{"formula": "N in place of O at the 180° domain wall on (010) in polar orthorhombic (Pca21) HfO2", "case": "with the tetragonal pattern reversed and the polar layers in register, which is locally Pbca, charge -1, defect at (0.25, 0.25, 0.25) of the non-polar parent's cell, 4-fold O site, one defect per 53 Å² of wall, wall moving with oxygen crossing the cation plane", "xc": "HSE06 on r²SCAN+rVV10 geometries", "remark": "not checked against measurements; uncorrected for its images' field, which can attract the wall", "barrier to the wall stepping through the defect in the more favourable direction [eV]": 0.960, "ΔE‡ of the domain-wall step through the defect, harder direction [eV]": 0.968, "overall energy barrier for the domain wall to pass the defect, easier direction [eV]": 1.035, "overall barrier to wall passage through the defect, higher-barrier direction [eV]": 1.046}
{"formula": "4-atom ruthenium nucleus on the clean distorted cubic TaN(100) surface", "case": "putative global minimum, unreacted with the surface", "xc": "RPBE", "remark": "the same calculation in r2SCAN+rVV10 missed its lab check; rests on an intact structure that is metastable against reacting with the surface; a soft, vacancy-free slab, unlike the real crystal", "energy released per atom when isolated adatoms aggregate into the cluster (positive if exothermic) [eV]": 0.59}
{"formula": "dimerized Si(100) (2×1) carrying 3.4 Cl atoms/nm² on former OH sites of an adlayer of one OH and one H per dimer, with all OH lined up on one side of the row", "case": "recoil ejection of SiCl from the surface, 10.19 eV of recoil energy imparted along the outward normal to the entire SiCl moiety, attached via 3 Si–Si bonds with its Si lying 1.95 Å beneath the topmost atom, 1.18 nm² simulation cell, 0 K, single run", "xc": "r²SCAN molecular dynamics", "magnetic moment summed over the atomic spheres of the SiCl at 109.17 fs [μB]": 0.17, "magnetic moment summed over the atomic spheres of the SiCl at 139.97 fs [μB]": 0.28}
{"formula": "a-In-Zn-O (cation ratio In:Zn = 1:1)", "case": "In atom (bonded to 6 O at 2.13 to 2.50 Å), quenched, defect-free, sample ID 1", "xc": "HSE06 on r²SCAN geometries", "remark": "such values missed their lab check, which had only other elements; a learned potential made the glass", "indium-115 quadrupolar coupling C_Q [MHz]": -136}
{"formula": "SiH2Br2 adsorbed on Si-terminated tetragonal MoSi2(112)", "xc": "r²SCAN+rVV10//rev-vdW-DF2", "remark": "the same calculation in rev-vdW-DF2 missed its lab check", "E_ad (negative = bound) [eV]": -0.49, "ΔE_f (vs. HBr(g), SiH4(g), H2(g)) [eV]": -2.08}
{"formula": "the gas-phase reaction AsMe2(NEtMe) → AsMe2 + NEtMe", "xc": "CCSD(T)//PBE0-D3(BJ)", "remark": "not checked against measurements", "enthalpy of bond dissociation at 298 K [kJ/mol]": 241.4}
{"formula": "O diffusion into the Al/Sc-terminated Al3Sc(111) surface", "case": "4.6 at./nm² of adsorbed O (4 per simulation cell), weakest-bound atom migrating from the shallower (≤ 2.15 Å) to the deeper (2.15–4.3 Å) subsurface region, most stable site in each, others as surface spectators", "xc": "BEEF-vdW on rescaled rev-vdW-DF2 geometries", "remark": "not checked against measurements; a lower route may have been missed", "overall ΔE‡ (no ZPE correction) [eV]": 1.16}
{"formula": "bare rutile TiO2(110)", "case": "reaction MoO2Cl2 → MoO2Cl* + Cl* (dissociative adsorption), 1.15 nm² cell", "xc": "r²SCAN+rVV10", "remark": "sensitive to the slab's thickness", "zero-point energy correction to the adsorption energy before reaction [eV]": 0.04, "ΔZPE of reaction (separated reactants → product) [eV]": 0.03}
{"formula": "Mo", "sg": "Im-3m", "case": "free-standing 0.73 nm thick (111) film, 8 atomic layers, with 5.8 N atoms/nm² adsorbed in an ordered layer on the top face, 300 K, current along [10-1], by projection on atomic spheres", "xc": "r²SCAN", "fraction of the ballistic conductance carried by the adsorbed N atoms [%]": 1.4, "layer-resolved ballistic conductance fraction (layer 1 from the top) [%]": 16.3, "layer-resolved ballistic conductance fraction (layer 2 from the top) [%]": 9.7, "layer-resolved ballistic conductance fraction (layer 3 from the top) [%]": 14.4, "layer-resolved ballistic conductance fraction (layer 4 from the top) [%]": 7.5, "layer-resolved ballistic conductance fraction (layer 5 from the top) [%]": 8.5}
{"formula": "wurtzite GaN", "case": "Si interstitial defect (Si_i), defect charge +4, conc. 1E20 cm-3, temp. 300 K, relaxation-time approx., w/o free-carrier scattering", "xc": "PBEsol (partly with r²SCAN force constants) + T-matrix and Boltzmann transport", "remark": "the same calculation in r2SCAN missed its lab check on dopants that give free carriers; the defect's scattering is probably a little low", "upper cutoff frequency for 50% of the cumulative phonon thermal conductivity [THz]": 1.5, "phonon MFP at 50% thermal conductivity accumulation [nm]": 1500}
{"formula": "pseudomorphic Zn film on W(100)", "xc": "r²SCAN+rVV10", "epitaxial strain relative to bcc (100) at the same volume per atom (positive = tensile) [%]": 3.6}
{"formula": "Ge (Fd-3m) with As on 3.12% of the Ge sites (1.4×10²¹ cm⁻³)", "case": "periodic array of neutral dopants, at the undoped r2SCAN lattice, no spin-orbit coupling, conduction band edge taken at L", "xc": "TASK on r²SCAN geometries", "remark": "not checked against measurements", "rigid-band Fermi level above the CBM of the pristine host at the same electron density [eV]": 0.564, "electronic density of states at E_F from the undoped band structure, rigidly filled with the same number of conduction electrons [per eV per cm³]": 6.5e+21}
{"formula": "gaseous PdCpF", "case": "name: (cyclopentadienyl)fluoropalladium", "xc": "binary-encounter-Bethe (BEB) theory on Hartree-Fock orbitals with an ωB97M-V threshold", "remark": "not checked against measurements; Hartree-Fock's electronic state may differ from DFT's; a ground state's spin is unsure", "rate coefficient for ionization by electron impact (Maxwell–Boltzmann distribution, k_BT_e = 2 eV) [m³/s]": 4.6e-16, "rate coefficient for ionization by electron impact (Maxwell–Boltzmann distribution, k_BT_e = 3 eV) [m³/s]": 3.1e-15, "rate coefficient for ionization by electron impact (Maxwell–Boltzmann distribution, k_BT_e = 5 eV) [m³/s]": 1.8e-14, "rate coefficient for ionization by electron impact (Maxwell–Boltzmann distribution, k_BT_e = 10 eV) [m³/s]": 9.6e-14}
{"formula": "wurtzite BeO", "sg": "P63mc", "case": "C on Be's site, with the pure elements as reservoirs", "xc": "r²SCAN with HSE06 band edges", "remark": "not checked against measurements", "E_form (E_F at midgap) [eV]": 9.91, "favored charge state for the Fermi level at the gap center [e]": 2}
{"formula": "PtSi", "sg": "Pnma, No. 62", "case": "(001) facet, outer planes as cut: Pt/Pt/Si/Si at depths of 0.0/0.7/1.3/2.3 Å, axes: 5.7 × 3.6 × 6.0 Å", "xc": "rev-vdW-DF2", "remark": "not checked against measurements", "E_surf (at mid-range chemical potentials) [J/m²]": 1.95, "E_surf (Si-poor limit) [J/m²]": 1.75, "E_surf (Si-rich limit) [J/m²]": 2.16}
{"formula": "the reaction Ir(CH3C(O)CC(CH3)O)(C2H4)2* → Ir(C2H4)2* + CH3C(O)CC(CH3)O* on Ir(211)", "xc": "RPBE//rev-vdW-DF2", "remark": "this method puts whole depositions too far uphill", "energy change of the surface reaction, each species adsorbed on its own [eV]": -1.57}
{"formula": "pair of neutral K and Pd atoms in vacuum", "case": "lowest-lying state found, measured from the free-atom dissociation limit", "xc": "scalar-relativistic r²SCAN", "remark": "not checked against measurements", "V(r = 0.25 Å) [eV]": 9170.4, "V(r = 0.3 Å) [eV]": 6117.5, "V(r = 0.35 Å) [eV]": 4167.3, "V(r = 0.4 Å) [eV]": 2904.6, "V(r = 0.45 Å) [eV]": 2093.3, "V(r = 0.5 Å) [eV]": 1548.1}
{"formula": "chlorine substituting for oxygen in amorphous indium gallium zinc oxide (In:Ga:Zn = 2:2:1)", "case": "where the host O had bonds of 1.93, 2.09, 2.15 and 2.15 Å to Ga, In, Zn and In, respectively", "xc": "HSE06", "remark": "a learned potential made the glass; not checked against measurements; one site in one model; includes a lasting rearrangement of the glass", "transition level (+1/−1) below E_c [eV]": -0.41}
{"formula": "alpha-cristobalite SiO2 (101) surface carrying 4.9 × 10¹⁴ single silanols/cm²", "case": "band of the O-H stretch of weakly hydrogen-bonded OH bonded to Ga and Si (one mode per cell) at the reacting site after the step O-H* + GaMe3 → O-GaMe2* + CH4, 1.6 nm² surface cell", "xc": "r²SCAN+rVV10", "remark": "not checked against measurements; the product may have lower forms", "infrared intensity per cell for polarization perpendicular to the surface [km/mol]": 0.3}
{"formula": "amorphous In-Ga-Zn oxide (In:Ga:Zn = 1:3:6)", "case": "Zn atom (bonded to 4 O at 1.89 to 2.32 Å), defect-free, quenched sample 2", "xc": "LAK on r²SCAN geometries", "remark": "such values missed their lab check; a learned potential made the glass", "zinc-67 quadrupolar coupling C_Q [MHz]": 35.4}
{"formula": "Hf0.5Zr0.5O2 with the monoclinic P21/c structure, Ga acceptors on 6.25% of the cation sublattice, O-site vacancies (1.56%) providing charge compensation", "case": "Hf15Zr15Ga2O63 SQS supercell, one configuration, matched to the polar phase's (001) plane at +3% biaxial strain, own lowest-energy orientation", "xc": "r²SCAN", "remark": "not checked against measurements", "pseudocubic short-axis length [Å]": 5.102, "second-longest pseudocubic lattice parameter [Å]": 5.189, "longest pseudocubic lattice parameter [Å]": 5.422}
{"formula": "N diffusion toward the bulk at the Pt(111) surface", "case": "2.1 × 10¹⁴ N atoms/cm², from the preferred adsorption site to the preferred site up to 2.15 Å below the surface", "xc": "rev-vdW-DF2 + harmonic transition-state theory", "log10 k (k in s⁻¹) at 200 °C": 3.6, "log10 k (k in s⁻¹) at 300 °C": 5.2, "log10 k (k in s⁻¹) at 400 °C": 6.4}
{"formula": "O adsorbed on free-standing single-layer MoSi2N4", "xc": "HSE06", "remark": "such sites, shapes and spins missed their lab check", "separation between the O atom and its closest neighbour, Si, for q = -2 [Å]": 1.53, "out-of-plane height of O above the monolayer's outer atomic plane in the -2 charge state [Å]": 2.32, "Bader partial charge on the O atom, cell charge -2 [e]": -1.61}
{"formula": "a-HfO2 slab with 6.7 surface OH per nm²", "case": "reaction O-H* + Hf(MeCp)2Me2 → O-Hf(MeCp)Me2* + MeCpH (Hf(MeCp)2Me2 = dimethylbis(methylcyclopentadienyl)hafnium) at a full inhibitor layer of bis(dimethylamino)dimethylsilane (bound by SiMe2(NMe2)2 + H* → SiC4H12N* + C2H7N; 1.7 per nm²), surface cell area 1.19 nm²", "xc": "r²SCAN+rVV10", "remark": "not checked against measurements; a surface atom is drawn up, over an unknown barrier; one patch of a glass that a learned potential made", "reaction energy from the separated reactants to the adsorbed products [eV]": 2.05, "reaction energy between isolated reactants and isolated products [eV]": 1.47}
{"formula": "3C-SiC", "case": "Ru interstitial defect (Ru_i), in the lowest-lying minimum on its diffusion path", "xc": "GGA-PBEsol", "remark": "a rival form or path lies close; not checked against measurements", "isotropic elastic dipole in charge state +2 with the Fermi level at the VBM (positive for lattice expansion) [eV]": 17.6}
{"formula": "intergranular diffusion of Ni along the Σ5 (310)[001] symmetrical tilt boundary in fcc Cu", "xc": "GGA-PBEsol", "remark": "the same calculation in r2SCAN missed its lab check", "total activation energy for diffusion along [001] [eV]": 0.76, "total activation energy for diffusion along [1-30] [eV]": 1.22, "change in diffusion activation energy from bulk to boundary (direction of lowest activation energy) [eV]": -1.62, "segregation-corrected activation energy difference, Q_gb + E_seg − Q_bulk (easiest direction) [eV]": -1.62}
{"formula": "gaseous Ir(SiH3)(CO)4", "case": "name: tetracarbonyl(silyl)iridium", "xc": "ωB97X-D3(BJ)", "max. bond angle C-Ir-Si [degrees]": 180}
{"formula": "second intermediate in the aqueous cleavage of the Si-Si bond of Si(OH)3-SiH3 (a cluster model of silicon) by water", "case": "2 further explicit waters, in pure water, associative path; at this point: adduct", "xc": "ωB97M-V/SMD//B3LYP-D4", "bond order (Wiberg) of the Si–Si linkage to the departing fragment": 0.82, "IAO atomic charge at the Si centre [e]": 1.56, "IAO-derived partial atomic charge on the Si being displaced [e]": 0.18}
{"formula": "reaction W((CH3)3CN)2(N(CH3)2)2* → W((CH3)3CN)2(N(CH3)2)* + N(CH3)2* on Si-terminated tetragonal WSi2(112)", "xc": "optB88-vdW//rev-vdW-DF2", "remark": "this method puts whole depositions too far uphill", "energy change of the surface reaction, each species adsorbed on its own [eV]": -1.39}
{"formula": "reaction Al(N(CH3)2)* → Al* + N(CH3)2* on Al-terminated γ-TiAl(110)", "xc": "harmonic transition-state theory on r²SCAN+rVV10//rev-vdW-DF2", "remark": "the same calculation in rev-vdW-DF2 missed its lab check on barriers; the slab's lower magnetic state isn't used", "log10 of the forward rate constant in s⁻¹ at 200 °C": 1.8, "log10 of the forward rate constant in s⁻¹ at 300 °C": 3.9, "log10 of the forward rate constant in s⁻¹ at 400 °C": 5.4, "lg(k_rev/s⁻¹) at 300 °C, site-normalised, unit coverages": 8.4}
{"formula": "Ru", "sg": "P63/mmc", "case": "Zn on Ru's site at the top of the slip by 1/3[1-100] on (0001)", "xc": "PBEsol on r²SCAN geometries", "remark": "not checked against measurements; the reference site may not be converged", "segregation energy at the site closest to the fault plane (negative = bound) [eV]": -0.596}
{"formula": "the gas-phase dissociative ionization e⁻ + MoCl2I → MoCl2 + I⁺ + 2 e⁻", "xc": "r²SCAN-D4//ωB97X-D3(BJ)", "remark": "not checked against measurements; includes a large, rough spin-orbit shift", "thermodynamic threshold energy at 0 K [eV]": 13.11}